the gas-phase dissociation CoClBr⁻ → CoCl⁻ + Br | ωB97M-V//ωB97X-D3(BJ) (remark: not checked against measurements) | 0 K dissociation energy 4.75 eV
gas-phase dissociation GaMe(dmae)⁻ → Ga(dmae) + CH3⁻, dmae: 2-dimethylaminoethoxo | ωB97M-V//ωB97X-D3(BJ) (remark: not checked against measurements) | 0 K dissociation energy 1.90 eV
gas-phase dissociation TaCl4(acac)⁺ → TaCl3(acac) + Cl⁺, acac: acetylacetonato | ωB97M-V//ωB97X-D3(BJ) (remark: not checked against measurements) | 0 K dissociation energy 7.91 eV
gas-phase dissociation GeCl3(NEt2)⁺ → GeCl3⁺ + NEt2 | ωB97M-V//ωB97X-D3(BJ) (remark: not checked against measurements; the ion is at best metastable) | 0 K dissociation energy 3.27 eV
the gas-phase dissociation SnCl2(OiPr)⁻ → SnCl2 + OiPr⁻ | ωB97M-V//ωB97X-D3(BJ) (remark: not checked against measurements) | 0 K dissociation energy 3.51 eV
the gas-phase dissociation AsF3⁻ → AsF2⁻ + F | ωB97M-V//ωB97X-D3(BJ) (remark: not checked against measurements) | 0 K dissociation energy 4.45 eV
gas-phase dissociation AlH(NEt2)⁻ → Al(NEt2) + H⁻ | ωB97M-V//ωB97X-D3(BJ) (remark: not checked against measurements) | 0 K dissociation energy 2.03 eV
the gas-phase dissociation C6F14⁻ (much stretched) → n-C3F7⁻ + n-C3F7, parent molecule: perfluorohexane | ωB97M-V//ωB97X-D3(BJ) (remark: not checked against measurements) | 0 K dissociation energy 1.72 eV
FeF2(CO)2 + CO⁺ product channel in the gas-phase dissociation of FeF2(CO)3⁺ | ωB97M-V//ωB97X-D3(BJ) (remark: not checked against measurements; a ground state's spin is unsure) | 0 K dissociation energy 5.58 eV
removal of one neutral chlorine atom from gaseous BOCl2⁻ to leave BOCl⁻ | ωB97M-V//ωB97X-D3(BJ) (remark: not checked against measurements) | 0 K dissociation energy 5.10 eV
removal of one neutral bromine atom from gaseous WO2Br⁻ to leave WO2⁻ | ωB97M-V//ωB97X-D3(BJ) (remark: not checked against measurements; includes a large, rough spin-orbit shift) | 0 K dissociation energy 4.57 eV
gas-phase dissociation GaMe2(NEt2)⁻ → GaMe2⁻ + NEt2 | ωB97M-V//ωB97X-D3(BJ) (remark: not checked against measurements; the ion is at best metastable) | 0 K dissociation energy 2.13 eV
the gas-phase dissociation RuH(CO)4⁻ → Ru(CO)4⁻ + H | ωB97M-V//ωB97X-D3(BJ) (remark: not checked against measurements; far from the other functionals) | 0 K dissociation energy 3.13 eV
gas-phase elimination of an atomic bromine anion from MnOBr2⁻ to leave MnOBr | ωB97M-V//ωB97X-D3(BJ) (remark: not checked against measurements; spin-contaminated) | 0 K dissociation energy 2.56 eV
the gas-phase dissociation OsMe⁻ → Os + CH3⁻ | ωB97M-V//ωB97X-D3(BJ) (remark: not checked against measurements; a ground state's spin is unsure) | 0 K dissociation energy 3.31 eV
WCl5⁺ + Cl dissociation pathway of isolated WCl6⁺ | ωB97M-V//ωB97X-D3(BJ) (remark: not checked against measurements) | 0 K dissociation energy 0.52 eV